First-principles data

formula	symmetry	case	method	total magnetic moment per atom [μB per atom]	experimental value
Fe7CoCr4O16	P-4m2	-	DFT-r2SCAN	0.53	-
SbFeO3	R3c	+0.5% biaxial strain in the (0001) plane	revTPSS	0.00	-
La2FeScO6	P4/mmm	on the lattice of La2FeAlO6	DFT (LDA)	0.16	-
Co$_{2}$ReCrO$_{6}$	R3	-	DFT-r2SCAN	0.10	-
Fe$_{2}$PtNi$_{9}$	P4/mmm	+1% [100] uniaxial strain	DFT (LDA)	0.95	-
Rb$_{2}$K$_{2}$Ni$_{3}$O$_{6}$	C2/m	-	PBE+U	0.15	-
MnFeNi6	P4/mmm	+3.6% uniaxial strain along [001]	DFT-r2SCAN	1.38	-
MnNi4	R-3m	-	DFT-PBEsol	0.36	Ni0.8Mn0.2 (alloy): saturation moment per atom 0.43 μB (96 K, at elevated temperature, not extrapolated to 0 K, magnetization)
RuFe$_{2}$Ni	P4/mmm	-	DFT-r2SCAN	1.87	-
Tl$_{2}$CrMnCl$_{6}$	P4/mmm	-3% [100] uniaxial strain	DFT-PBE	0.90	-
ordered W$_{0.75}$Mo$_{0.25}$Fe$_{2}$	P3m1	-	DFT-r2SCAN	1.65	-
NiFBr	R3m	-	rev-vdW-DF2	0.67	-